| formula | symmetry | case | theory | remark | result |
|---|---|---|---|---|---|
| ZnO | - | zinc–oxygen divacancy (V_Zn–V_O), in its lowest form at each charge | DFT-r2SCAN | not checked against measurements | relaxation volume (charge 0) 7.2 Å³; slope of the formation energy with tensile biaxial strain in the (001) plane (charge 0) -82 meV/%; slope of the formation energy with tensile strain under uniaxial stress along [100] (charge 0) -22 meV/% |
| amorphous organosilicate dielectric (SiCOH) with a CH2 bridge fraction of 0.25 (model composition Si32C16O48H32) | - | reaction Si-O + HBr → Si-Br + H-O of one molecule with one Si-O bond, at one 1.64 Å bond picked for a low transition state, with the attacked Si bonded to 3 O and 1 C, and the leaving O to 2 Si at an angle of 135° to the bond | r2SCAN+rVV10 | barely checked against measurements; the glass is a bond-switching model; probably about 0.2 eV too low, to judge by coupled cluster on molecules | transition-state energy (relative to the free gas and the empty glass) 0.95 eV; activation barrier (from the molecule's lowest state beside the bond) 1.07 eV |
| gaseous Ti(NEtMe) | - | name: (ethylmethylamido)titanium | B2GP-PLYP-D3(BJ)//ωB97X-D3(BJ) | not checked against measurements | anion vertical detachment energy 0.71 eV |
| O-substituted zinc blende AlN, 6.25% on anion sites, with 2.08% of cation sites vacant to compensate | - | stress-free, Al47N45O3 cell | HSE06 on r2SCAN+rVV10 geometries | not checked against measurements | energy relative to the wurtzite phase 55.6 meV per formula unit |
| MFM capacitor at V = 0 (film: Pca21 Hf0.5Zr0.5O2 (001), both electrodes: Pt (110)) | - | 8 cation planes thick, ordered alloy, fcc Pt strained to fit the film, abrupt single-domain model, polarization counted from cubic fluorite, polarized from bottom to top, with one O vacancy in the outermost layer at the bottom interface, one per 79 Å², neutral cell | PBEsol with a finer k-mesh on r2SCAN+rVV10 geometries | not checked against measurements; the electrode is strained by up to 5.7%; an electrode reconstructed | vacancy formation energy (relative to O2 at 0 K, uncorrected) 2.49 eV |
| hydroxylated α-cristobalite SiO2(101) (4.9 OH/nm², single silanols) | - | etch step (*O)3ZrF + HF(g) → (*O)2ZrF2···*OH (HF adding across the Zr-O back bond; Zr in place of the reacting Si atom), 1.63 nm² cell | r2SCAN+rVV10 | a lower adsorbed state, with the proton already passed, may exist | zero-point correction to the activation barrier (from the adsorbed state) -0.03 eV; zero-point correction to the adsorption energy before reaction 0.05 eV |
| amorphous oxide of In and Zn in the atomic ratio 1:2 | - | Zn atom (neighbours O at 2.00, 2.02, 2.03 and 2.07 Å; H at 1.69 Å; nearest metal In at 3.03 Å; 1.69 Å from the defect) at interstitial H (charge 0; as H on metal; nearest metals Zn at 1.7 Å, Zn at 1.8 Å, Zn at 2.9 Å, In at 3.1 Å and Zn at 3.2 Å) | LAK on r2SCAN geometries | a learned potential made the glass; the isotropic part lacks core polarization; this form is never the stable one in HSE06 | isotropic ⁶⁷Zn hyperfine coupling -42.7 MHz; principal ⁶⁷Zn hyperfine value (smallest in size) -29.6 MHz; principal ⁶⁷Zn hyperfine value (middle in size) -35.3 MHz; principal ⁶⁷Zn hyperfine value (largest in size) -63.1 MHz |
| tungstenite (WS2) | P63/mmc | boron on the tungsten site (B_W) | DD-RSH-CAM | this method missed its lab check | transition level above valence band (0/-1) 0.39 eV; transition level below conduction band (0/-1) 1.23 eV; transition level above valence band (-1/-2) 1.13 eV; transition level below conduction band (-1/-2) 0.49 eV |
| vacancy-compensated Tb-doped ZrO2 (monoclinic, P21/c) with 6.25% Tb on cation sites and 1.56% vacancies on O sites | - | stress-free, one quasi-random Zr30Tb2O63 cell | DFT-PBEsol | not checked against measurements | mean optical permittivity 5.20 |
| amorphous In-Ga-Zn-O (In:Ga:Zn = 1:4:1) | - | O atom (bonded to 4 Ga; 2.53 Å from the defect) at interstitial H (charge -1; as H on metal; nearest metals Ga at 1.6 Å, Ga at 1.7 Å, Ga at 2.9 Å, Ga at 3.1 Å and Ga at 3.2 Å) | DFT-r2SCAN | not checked against measurements; a learned potential made the glass; usually not the lowest form at this charge; without the cell's charged background, about 0.2 eV higher per unit of positive charge; with the core hole its sign may differ | initial-state O 1s binding-energy shift (relative to its element's mean in the defect-free film) 0.28 eV; initial-state O 1s binding-energy shift (relative to the same atom without the defect) -0.26 eV |
| clean molybdenum (110) surface | - | reaction MoCl5 → MoCl4* + Cl* at a full inhibitor layer of butanal (bound by butanal → C4H7O* + ½ H2; 5.9 per nm²), 1.54 nm² cell | rev-vdW-DF2//r2SCAN+rVV10 | not checked against measurements; the inhibitors move aside, over an unknown barrier; the top may be a constrained point on the way into the layer | transition-state energy (relative to the separated reactants) -0.11 eV |
| free-standing (001) slab of monoclinic (P21/c) Hf0.5Zr0.5O2 with 6 cation layers | - | Hf and Zr in alternate planes, with 2 HF taken up on each face per 27 Å² cell | r2SCAN+rVV10 | not checked against measurements; sensitive to the arrangement of H | change from the bulk in the spacing between cation layers 1 and 2 (counted from the face with the higher vacuum level) 0.9 %; change from the bulk in the spacing between cation layers 2 and 3 (counted from the face with the higher vacuum level) 0.3 %; change from the bulk in the spacing between cation layers 3 and 4 (counted from the face with the higher vacuum level) 0.4 %; change from the bulk in the spacing between cation layers 4 and 5 (counted from the face with the higher vacuum level) 0.4 %; change from the bulk in the spacing between cation layers 5 and 6 (counted from the face with the higher vacuum level) 1.6 % |
| Pb/Ta co-substituted anatase TiO2 with 1 Pb and 2 Ta on the Ti sublattice per 8 f.u. | - | lowest arrangement found, stress-free, space group P2, the ideal anatase cell's axes a ≤ b, single domain at 0 K and fixed strain | DFT (LDA) | the same calculation in r2SCAN+rVV10 missed its lab check; functionals disagree on how polar it is; one mode may be slightly unstable | mean static permittivity 34.7; static permittivity along a 40.0; static permittivity along b 40.0; static permittivity along c 24.2 |
| substitutional Cl on the O site in amorphous Ga-Zn-O (Ga:Zn = 1:5) | - | at an O site originally bonded to Ga at 1.80 Å, Ga at 1.82 Å, Zn at 1.96 Å, Fermi level at the conduction band minimum, against ½Cl2 and ½O2 | HISS | a learned potential made the glass; not checked against measurements; one site in one model | formation energy (charge +1) 3.73 eV |
| gas-phase reaction GeH3(tBu) → GeH2 + isobutane | - | - | ωB97M-V//PBE0-D3(BJ) | this method missed its lab check | activation enthalpy at 298 K (one step) 249.3 kJ/mol; Gibbs energy of activation at 298 K and 1 bar (one step) 245 kJ/mol; Gibbs energy of activation at 500 K and 1 bar (one step) 243 kJ/mol; Gibbs energy of activation at 700 K and 1 bar (one step) 241 kJ/mol |
| Si-site vacancy near SiO2 on Si(001), model #3 | - | 3.3 Å into the Si from interface 2, at a site bonded to 4 Si | HISS | one site in one model; the defect moves or rebonds away from this site; a nearby site is lower; a lower state of another sort isn't counted; the same calculation in HSE06 missed its lab check | transition level above valence band of Si (+1/-2) 1.26 eV |
| layered hexagonal (held flat) Zn0.67Mg0.33O with Sr on 8.33% of the cation sites | - | stress-free, one quasi-random Zn28Mg16Sr4O48 cell | DFT-r2SCAN | not checked against measurements | lattice constant a 3.511 Å; lattice constant c 4.442 Å |
| titanium substituting for aluminum at the (211) twin boundary in θ-CuAl2 | - | one solute atom per 0.74 nm² | DFT-PBEsol | not checked against measurements | Rice-Wang change in the work of separation per solute atom (negative if embrittling) (solute left where the cleavage finds it) 1.17 eV |
| amorphous-phase InGaZnO4 | - | O atom (bonded to 1 In and 3 Zn; 3.81 Å from the defect) at an O vacancy (charge +2; the missing O was bonded to 1 Ga and 2 Zn; nearest metals Zn at 1.9 Å, Ga at 2.1 Å, Zn at 2.6 Å, Zn at 2.8 Å and Zn at 3.3 Å) | DFT-r2SCAN | such values missed their lab check; a learned potential made the glass | quadrupole coupling C_Q of ¹⁷O 3.59 MHz; field-gradient asymmetry η 0.83 |
| isolated neutral Sr–Ag atom pair | - | lowest electronic state found, classical scattering by the repulsive part of the potential, Ag striking Sr at rest, by laboratory energy | scalar-relativistic r2SCAN | not checked against measurements | nuclear stopping cross section (at 223 eV) 532 eV Å²; nuclear stopping cross section (at 669 eV) 1020 eV Å²; nuclear stopping cross section (at 2231 eV) 1950 eV Å²; nuclear stopping cross section (at 6693 eV) 3070 eV Å² |
| the gas-phase insertion AlCl3 + SiF2 → Al(SiClF2)Cl2 | - | - | ωB97M-V//ωB97X-D3(BJ) | not checked against measurements; no saddle was found, and the real rate may be far lower; may be far slower at low pressure | log10 of an upper bound on the reaction probability per collision (400 °C, high-pressure limit) -0.1 |
| atomic hydrogen adsorbate on unpassivated RuO2(110) | - | coverage 0.85 per nm² | r2SCAN+rVV10 | the slab's magnetism is unchecked; the slab's magnetism is probably much exaggerated | shortest bond from adsorbate H to surface O 0.96 Å |
| amorphous WO3 slab with a surface OH density of 4.1 per nm², modeling the native oxide on tungsten | - | reaction O-H* + MoCl5 → O-MoCl4* + HCl at a full inhibitor layer of (dimethylamino)trimethylsilane (bound by SiMe3(NMe2) + H* → SiC3H9* + C2H7N; 2.7 per nm²), less one molecule per cell,, 1.46 nm² cell, gas at 10 Pa | transition-state theory on HSE06-D3(BJ)//r2SCAN+rVV10 | not checked against measurements; a product has no bond to the surface, and might desorb; a surface atom is drawn up, over an unknown barrier; from a constrained structure, not a true saddle; its electronic state is in doubt; may be too low, as electrons probably enter the slab's coarsely sampled conduction band; one patch of a glass that a learned potential made; with estimated vibrations | log10 of the net rate per site in s⁻¹, ignoring competing reactions (250 °C) -6.9; log10 of the net rate per site in s⁻¹, ignoring competing reactions (400 °C) -5.5; log10 of the net rate per site in s⁻¹, ignoring competing reactions (550 °C) -4.5 |
| GaEt3 adsorbed on hydroxylated hexagonal La2O3(0001), with 10.0 OH per nm² | - | coverage 0.83 per nm², intact | r2SCAN+rVV10 | one of several forms of this termination; the surface is metastable, as it has a lower form | net Bader charge on the adsorbate -0.13 e; vacuum level shift on adsorption 0.71 eV |
| SiF2N(CH3)2* → N(CH3)2* + SiF2* on Ni/Si-terminated NiSi(111) | - | - | harmonic transition-state theory on r2SCAN+rVV10//rev-vdW-DF2 | the same calculation in rev-vdW-DF2 missed its lab check on barriers | log10 of the forward rate constant in s⁻¹ (200 °C) 4.2; log10 of the forward rate constant in s⁻¹ (300 °C) 5.8; log10 of the forward rate constant in s⁻¹ (400 °C) 6.9; log10 of the backward rate constant in s⁻¹ (300 °C, per site at unit coverages) 6.2 |
| dissociative ionization of gas-phase C2F5COF by electron impact to give CF3CFCFO⁺ + F + 2e⁻ | - | parent molecule: pentafluoropropionyl fluoride | ωB97M-V//ωB97X-D3(BJ) | - | thermochemical threshold energy at 0 K 14.82 eV |
| gas-phase reaction Cu(nacnac)(NCMe) → Cu(nacnac) + MeCN | - | NCMe: acetonitrile, nacnac: N,N'-dimethyl-2,4-pentanediiminato | ωB97M(2)//PBE0-D3(BJ) | this method missed its lab check | bond dissociation enthalpy at 298 K 91.4 kJ/mol |
| (-111) facet of monoclinic HfO2 hydroxylated to 2.3 terminal and 2.3 bridging OH sites per nm² | - | band of the symmetric C-H stretch of CH3 bonded to C (one mode per cell) at the reacting site after the step O-H* + ZnEt2 → O-ZnEt* + C2H6, 1.3 nm² cell | r2SCAN+rVV10 | not checked against measurements; the product may have lower forms | infrared intensity (per cell, field normal to the surface) 4.9 km/mol |
| a-Al2O3-coated SnO(001) | - | Sn atom (bonded to 4 O at 2.13 to 2.23 Å and 1 Al at 2.96 Å; 1.9 Å into the SnO from the interface) in a stack | HSE06 ΔSCF on HSE06+D3(BJ) geometries | atoms' shifts narrowly missed their lab check; one small model of the interface | core-level Sn 3d binding-energy shift (relative to the mean line inside the SnO) -0.04 eV |
| W2N (fcc metal with ordered N in half of its octahedral holes)(001) / bcc Mo(110) junction | - | listed from the bottom up, matched at 3:8 surface cells, strained by up to 2%, each crystal's close-packed rows turned from the last one's by 8° | RPBE | the same calculation in r2SCAN missed its lab check; an idealized interface; a lower structure may exist | work of adhesion (between the lower W2N and the upper Mo) 3.79 J/m² |
| adsorbate-free W(110) | - | C atom (in C3H9Si; bonded to 3 H and Si, and to W of the surface; one of 2 alike) of reacted SiMe3Cl (split into C3H9Si (on W) and Cl (on W)), coverage 0.88 per nm² | PBEsol ΔSCF on r2SCAN+rVV10 geometries | its lab check passed, but had no case like this; other products may be lower | core-level C 1s binding energy (from the Fermi level, calibrated to one measured line) 283.96 eV |
| reaction C2* → 2 C* on Si-terminated C54-TiSi2(111) | - | - | optB88-vdW//rev-vdW-DF2 | the same calculation in rev-vdW-DF2 missed its lab check | activation barrier from the adsorbed reactant 0.94 eV |